r2SCAN+rVV10 gives the reaction GeH3* → GeH2* + H* (decomposition of an adsorbed fragment; the group's H moves to a surface Si atom that is two bonds from its site, and its Ge atom bonds to a surface Si atom that is bonded to its site) at the two atoms of one dimer (Si-GeH3 and Si-H) on otherwise clean Si(001)-2×1, strained by −3.0% in its plane (2.22 nm² cell) (remark: a bare dimer is flat rather than buckled in some state; a state with two lone dangling bonds may have a lower, spin-polarized form) a r(H-Si), bond formed, in the product geometry of 1.49 Å and a r(Ge-Si), bond formed, in the product geometry of 2.38 Å.
r2SCAN+rVV10 predicts that one K atom on a free-standing pristine WSe₂ monolayer with the trigonal prismatic 1H structure (remark: this method missed its lab check) has an E_bind at the most favourable binding site, free-atom reference, positive when bound of 1.22 eV, a penetration transition-state energy vs. free atom of 7.32 eV, an adsorption energy at the most stable site relative to bulk K, negative if more stable than the bulk of -0.30 eV and an energy relative to bulk K at the transition state for passing through of 8.24 eV.
r2SCAN predicts that A15 AuZr₃ (space group Pm-3n, no. 223) (r2SCAN structure) has a specific Sharvin conductance, (001) plane of 0.513 ×10¹⁵ S/m², a specific Sharvin conductance, (110) plane of 0.548 ×10¹⁵ S/m² and a specific Sharvin conductance, (111) plane of 0.563 ×10¹⁵ S/m².
HSE06 predicts that Ba4Bi3 (space group I-43d) (r2SCAN structure) (remark: without dispersion, so weakly bound layers or chains may lie too far apart) has an average Fermi velocity of 2.44 ×10⁵ m/s.
transition-state theory on r2SCAN+rVV10 predicts that trimethylaluminium adsorbed on a full inhibitor layer of acetic acid (bound by AcOH → C2H3O2* + ½ H2; 7.6 per nm²), less one molecule per cell, on bare Ru(0001) (1.57 nm² cell) (remark: not checked against measurements; the inhibitors move aside, over an unknown barrier; with estimated vibrations) has a kB T² d ln k_des/dT for molecular desorption at 250 °C of 0.72 eV, a log10 of the frequency factor for molecular desorption in s⁻¹ at 250 °C of 18.5, a log10 of the rate constant for non-dissociative desorption in s⁻¹ at 150 °C of 9.9, a log10 of the rate constant for non-dissociative desorption in s⁻¹ at 250 °C of 11.6 and a log10 of the rate constant for non-dissociative desorption in s⁻¹ at 350 °C of 12.7.
r2SCAN-D4//ωB97X-D3(BJ) gives the gas-phase dissociative ionization e⁻ + Ge(OH)(dmamp) → Ge(dmamp) + OH⁺ + 2 e⁻ (dmamp: 1-dimethylamino-2-methyl-2-propoxo) (remark: not checked against measurements) a 0 K thermochemical limit for the reaction of 17.32 eV.
CCSD(T)//PBE0-D3(BJ) predicts that the gas-phase reaction As(OEt)3 + NH3 → As(NH2)(OEt)2 + EtOH (remark: not checked against measurements; the barrier from the reactants' complex may be much higher) has an enthalpy of activation at 298 K (one step, relative to separated reactants) of 96.4 kJ mol⁻¹.
r2SCAN+rVV10//rev-vdW-DF2 predicts that the reaction CH3NCH2* → CH3NCH* + H* on Mo(110) (remark: the same calculation in rev-vdW-DF2 missed its lab check) has an Ea from the adsorbed reactant of 0.35 eV and an ETS relative to the gas-phase reactant of -2.57 eV.